PBEsol+SOC predicts that AlFeO3 (R3c) (remark: not the ground state) has a largest spin moment on one atom of 3.998 μB and a largest orbital moment on one atom, in size of 0.019 μB.
rVV10 predicts that FePb2C6P6 (P-3) has a mean electron effective mass of 0.47 m_e.
PET-MAD-S 1.6 (machine-learned potential) gives HfTiNbSn (P4mm) a shear modulus (Hill average) of 34.11 GPa, a Young's modulus (Hill average) of 93.31 GPa, an elastic constant C11 of 137.2 GPa, an elastic constant C12 of 123.5 GPa, an elastic constant C13 of 84.81 GPa and an elastic constant C33 of 198.3 GPa.
r²SCAN gives UAu2 (Cmmm) ((001) biaxial strain, ε = +3%) a net magnetic moment of 0.00 μB/atom.
r²SCAN gives HfGeO4 (Cmmm) (remark: without LO-TO splitting) a highest zone-center phonon frequency of 826 cm-1.
MACE-MPA-0+D3(BJ) (machine-learned potential) gives Rb3ReO4 (Imm2) (-1.2% uniaxial strain along [001]) (remark: doubtful: it relaxed to a cell whose proportions differ from the given one's by over 8%) an energy relative to the unstrained cell of 0.342 meV/atom and a uniaxial stress, positive in tension of -0.422 GPa.
r²SCAN predicts that CrRh3 (Pm-3m) ((001) biaxial strain, ε = +2%) has a density of states within about 0.2 eV of the Fermi level of 1.050 states/eV per atom, a mean Fermi velocity of 4.843 10⁵ m/s, a spin polarisation near the Fermi level of 23.61 % and a largest spin moment on one atom of 2.766 μB.
PBEsol+DMFT gives triiron boride (Pnma) (+1% uniaxial strain parallel to [001]) a largest lasting moment of a d shell in the paramagnet of 1.253 μB, a largest instantaneous moment of a d shell of 2.106 μB and a mass enhancement of the quasiparticles of 2.371.